Q: What does PBEsol give for Mn2RuSn (F-43m, #216) (remark: doubtful)?
A: The E_form is 0.0 eV per atom.

Task: estimate the HSE12s result for substitutional bismuth on the silicon site (Bi_{Si}) (site 2 of 2) in coesite (SiO2) (1 of 8 replaced).
Answer: calculated largest gap near EF 4.056 eV, calculated ε(lowest unoccupied) − ε(highest occupied) 1.787 eV, total magnetic moment per cell 1 μB and maximum site-projected spin moment 0.268 μB
In the lab, undoped SiO2 (phase not stated) shows a band gap of 9.0 eV (300 K).

Task: estimate the PBEsol result for La2S3 (R-3c).
Answer: Hill-averaged shear modulus GH 17.01 GPa, VRH-averaged elastic modulus E 46.47 GPa, elastic tensor component C11 99.34 GPa, elastic tensor component C12 65.84 GPa, elastic tensor component C13 43.18 GPa and elastic tensor component C33 57.12 GPa

Task: estimate the HSE06 result for the (11-20) surface of CoAuIn3 (P3m1) (6.7 Å film).
Answer: D(E) averaged from about 0.2 eV below to about 0.2 eV above EF 0.419 states/eV per atom

Task: estimate the TM result for substitutional rubidium on the barium site (Rb_{Ba}) in orthorhombic perovskite BaTiO3 (1 of 8 replaced).
Answer: calculated largest gap near EF 2.446 eV and calculated ε(lowest unoccupied) − ε(highest occupied) 0.000 eV
In experiments on BaTiO3 (P4mm), the band gap is 3.3 eV (n-type).

Q: What does r2SCAN give for a neutral arsenic antisite on the iridium site (As_{Ir}) in ZrIrAs (P31m, #157) (supercell of 27 atoms)?
A: The average displacement of first-nearest-neighbor atoms away from the defect site is 0.024 angstrom and the largest displacement magnitude among host-lattice atoms is 0.384 angstrom.

Task: estimate the GW (G0W0 from r2SCAN) result for SrCaSi (F-43m, #216).
Answer: calculated lowest direct bandgap 1.063 eV

Q: What does r2SCAN give for a neutral vacant selenium site (Va_{Se}) (site 2 of 4) in Mg4CdZnSe6 (P2/m, #10) (supercell of 48 atoms)?
A: The average displacement of first-nearest-neighbor atoms away from the defect site is -0.128 angstrom and the largest displacement magnitude among host-lattice atoms is 1.556 angstrom.